First-principles data

[LDA] K2SrSnCl6 [R3], Na at the K position (site 2 of 2), 1 out of 6 (remark: doubtful: it includes the strain energy of another functional's geometry): substitution energy = 0.5 eV
[r2SCAN] Fe3Al2Si3 [P-1], Ta substituting for Al (13-fold site), 1 in 8 (remark: doubtful): substitution energy = 1.4 eV
[r2SCAN+D4] Ag3BrI2 [Imm2]: formation energy = -0.5 eV/atom
[AM05] Y2CoIn8 [Cmmm], Hf at the Y position, 1 out of 6 (remark: doubtful: it includes the strain energy of another functional's geometry): substitution energy = 1.5 eV
[vdW-DF2] SrGa5 [P6/mmm], (11-20)-oriented surface, 6.8 Å thick film: density of states within about 0.2 eV of the Fermi level = 0.360 states/eV per atom
[r2SCAN+D3(BJ)-ATM] LiBa4Ta3O12 [Im-3m], neutral Li-on-Ta antisite, 40-atom cell: net spin moment of the cell = 4 μB, largest spin moment on one atom = 0.843 μB
[r2SCAN] Zr8Ga4CN3 [P-3m1], neutral N vacancy (site 1 of 2), 48-atom cell, from the pure elements: formation energy = 4.7 eV
[PBEsol] BaCaMn4Bi4 [Pm] (remark: not the ground state): density of states within about 0.4 eV of the Fermi level = 0.779 states/eV per atom, spin polarisation near the Fermi level = -22.65 %, shear modulus (Hill average) = 23.47 GPa, Young's modulus (Hill average) = 59.79 GPa, highest zone-centre vibration of the computed cell = 222.4 cm⁻¹, largest spin moment on one atom = 3.618 μB
[HSE06] Mo2N3 [Cm], (010)-oriented surface, 12.8 Å thick film (remark: doubtful: the gap is so narrow that the bands may be crossed or inverted): calculated band gap = 0.1 eV
[HISS] tungsten dichloride dioxide, atomically thin sheet: calculated widest gap near the Fermi level = 3.669 eV, calculated gap between filled and empty levels = 3.669 eV
[LDA] Hf2Te3SCl4 [Cm]: hole mass (harmonic mean over directions) = 0.789 m_e
[HSE06] In5PAsSb3 [Imm2], neutral In-site vacancy (site 3 of 5), 30 atoms/cell: calculated gap between filled and empty levels = 0.000 eV